Ir (No. 225), substitutional Cr solute on the Ir site at a coherent (111) twin boundary by RPBE on r2SCAN geometries (remark: not checked against measurements; this method finds another magnetic state) -> E_seg at the site nearest the fault plane, negative for binding -0.062 eV, ΔE_seg (most favorable site near the fault, negative = segregation favored) -0.084 eV
intermediate in the aqueous cleavage of the Si-O bond of Si(CH2Cl)(OH)2-OSiH3 (a cluster model of a low-k film or a silane's monolayer) by OH⁻, 3 further explicit waters, etchant at 1 mol/L, associative path; at this point: adduct by ωB97M-V/SMD//B3LYP-D4 -> Wiberg bond order (WBO) of the silicon–oxygen bond to the leaving group 0.51, net atomic charge of the silicon centre from intrinsic atomic orbitals 1.76 e, IAO charge on the leaving O -1.02 e
the aqueous equilibrium [Pb(H2O)6]²⁺ + C3H4N2 ⇌ [Pb(C3H4N2)(H2O)3]²⁺ + 3 H2O, ligand, in any protonation state: imidazole by r2SCAN-D4/SMD//B3LYP-D4 with 12 explicit outer waters (remark: the same calculation in ωB97M-V/SMD missed its lab check; the method's mean absolute error on like measurements is 1.9 log units) -> log10 of the association constant at 25 °C 2.7
intermediate state in Si-O bond cleavage by HF2⁻(aq) in SiO2 represented by the cluster Si(OH)2F-OSiH3, 3 further explicit waters, etchant at 1 mol/L, associative path; at this point: adduct by B3LYP-D4/C-PCM -> Si–O distance to the leaving group 1.662 Å
SiH2 adsorbed on bare TiN(100), coverage 0.86 per nm², intact by rev-vdW-DF2 -> shortest bond length between an Si atom of the adsorbate and an N atom of the surface 1.83 Å
Ge, O_Ge center, total magnetic moment 0 μB for q = 0 and 1 μB for q = -1 by HSE06 (remark: it has rearranged away from the named sites; such values missed their lab check) -> E_rel (q = 0, from the q = -1 geometry) 0.11 eV, Huang-Rhys parameter for charge state 0, from the relaxed geometry of charge state -1 9.9, ħω_eff, charge state q = 0, along the 0/-1 configuration coordinate 11 meV, E_rel (q = -1, from the q = 0 geometry) 0.11 eV, Huang-Rhys parameter for charge state -1, from the relaxed geometry of charge state 0 10, ħω_eff, charge state q = -1, along the 0/-1 configuration coordinate 11 meV
polar o-phase of ZrO2 (Pca2₁), (001) film, +3% biaxial strain, homogeneous switching with exchange of the polar and spacer layers by PBEsol (remark: not checked against measurements) -> energy barrier for polarization reversal 9.1 meV per formula unit, Ps along c (ΔP/2) 41.4 μC cm⁻²
gaseous ZrF4(SMe2)⁻, doublet, in loosely held pieces, anion of: (dimethyl sulfide)tetrafluorozirconium by ωB97X-D3(BJ) -> minimum Zr-F distance 1.939 Å, Zr–S distance 2.552 Å
bare (110)-oriented molybdenum surface, surface Mo atom (bonded to H and 10 Mo; level with the adsorbate-free surface's top heavy atom; one of 2 alike) beside the adsorbed product of the step C5H5* → C5H4* + H* (earlier: Cp is adsorbed alone), surface coverage 0.89 nm⁻² by RPBE ΔSCF on r2SCAN+rVV10 geometries (remark: its lab check passed, but had no case like this; the product may have lower forms) -> BE(Mo 3d5/2) relative to the Fermi edge with single-line experimental calibration 227.72 eV, Mo 3d5/2 core-level shift with respect to the substrate line -0.17 eV
the reaction SiHF2* → SiHF* + F* on Ni/Si-terminated NiSi(111) by optB88-vdW//rev-vdW-DF2 (remark: not checked against measurements) -> reaction energy at infinite separation of the adsorbed species -0.34 eV
a-InGaZnO4 cooled at a rate of 270 × 10¹² K/s, O atom (bonded to 3 In; 3.15 Å from the defect) at an O vacancy (charge 0; the missing O was bonded to 2 In and 1 Ga; nearest metals Ga at 1.1 Å, In at 2.0 Å, In at 3.0 Å, Zn at 3.2 Å and In at 3.6 Å) by LAK on r2SCAN geometries (remark: such values missed their lab check; a learned potential made the glass; includes a lasting rearrangement of the glass) -> ¹⁷O C_Q 5.41 MHz
monoclinic HfO2 (P21/c), C on O's site next to interstitial H, charge 0, spin 1/2, on the O site with 3 Hf at a mean 2.08 Å, about C1 symmetry, nucleus: O with 4 Hf at 2.16 to 2.28 Å, 2.88 Å from the atom with the most spin by r2SCAN on HSE06 geometries (remark: this charge is never the stable one; in a test radical the isotropic part was over 25% off the all-electron value) -> isotropic ¹⁷O hyperfine constant A_iso -12.0 MHz, b(¹⁷O) in A∥ = a + 2b -3.71 MHz
reaction of HCl with SiH2(SiH3)2 in water to give SiH2Cl(SiH3) and SiH4, solutes in molecular (undissociated) form, 1 M in pure water, implicit solvation only by ωB97M-V/SMD//B3LYP-D4 (remark: checked against only a few measurements) -> G(products) − G(reactants) at 25 °C -83.7 kJ/mol, Eel(products) − Eel(reactants) -82.0 kJ/mol
gaseous TaEt3 by ωB97M-V//PBE0-D3(BJ) (remark: a ground state's spin is unsure) -> electronic ground-state spin multiplicity 1
amorphous ternary oxide containing indium and zinc in a mole ratio of 1 to 1, interstitial H (charge 0; as H on metal; nearest metals Zn at 1.7 Å, In at 2.1 Å, Zn at 2.4 Å, Zn at 2.9 Å and In at 3.0 Å) by LAK on r2SCAN geometries (remark: not checked against measurements; a learned potential made the glass; the structure isn't a minimum in HSE06; this form is never the stable one in HSE06) -> In, Ga and H hyperfine-induced ESR width (SD of the full spectrum about its centre) 23.9 mT, rms width of the whole ESR spectrum from In, Ga and H hyperfine coupling with the dominant nucleus omitted 14.7 mT, PR_spin (fraction of cell, ≈160 atoms) 0.052
reaction C2H6NO2⁺(aq) ⇌ C2H5NO2(aq) + H⁺(aq), ligand, in any protonation state: acetohydroxamate by r2SCAN-D4/SMD//B3LYP-D4 with no outer waters and a literature proton hydration energy (remark: the same calculation in ωB97M-V/SMD missed its lab check; the method's mean absolute error on like measurements is 3.4 log units) -> acidity constant pK_a at 25 °C -5.4